{"formula": "InGa2Y3N6", "sg": "Amm2", "xc": "PET-OMat-S (machine-learned potential)", "formation enthalpy [eV per atom]": -0.78}
{"formula": "SrCuTeO6", "sg": "P312", "xc": "r²SCAN", "unit cell dimension a [Å]": 5.097, "c lattice constant [Å]": 5.426, "ρ_calc [g/cm³]": 5.098, "mean nearest-neighbour distance [Å]": 1.990}
{"formula": "BaPd4O8", "sg": "R-3m", "xc": "HSE06", "remark": "doubtful: it includes the strain energy of another functional's geometry", "formation enthalpy [eV per atom]": -0.61}
{"formula": "Rb2CuBr7", "sg": "I4/mmm", "xc": "MS-PBEl", "conduction-band effective mass [m0]": 0.40}
{"formula": "cubic tin(IV) oxide", "sg": "Pa-3", "case": "+3.38% shear, axes [110] and [001]", "xc": "HSE06", "mean nearest-neighbour distance [Å]": 2.065, "min. O–1NN distance [Å]": 2.053, "maximum distance from O to its first-shell neighbors [Å]": 2.109}
{"formula": "ZnTe", "sg": "F-43m", "case": "+3.38% shear strain between [110] and [001]", "measured": "unstrained ZnTe (F-43m): electron mass = 0.12 m_e (average weighted mass)", "xc": "GLLB-SC", "conduction-band effective mass [m0]": 0.09}
{"formula": "MnRu4Sn3", "sg": "I4/mmm", "xc": "HSE06", "DOS near EF (about ±0.4 eV) [states/eV per atom]": 0.274, "max. atomic spin moment ms [μ_B]": 4.298}
{"formula": "HgZn3Se2Te2", "sg": "Pmm2", "xc": "Stillinger-Weber (force field)", "remark": "without LO-TO splitting", "highest phonon wavenumber at q = 0 (without LO–TO splitting) [cm^-1]": 313}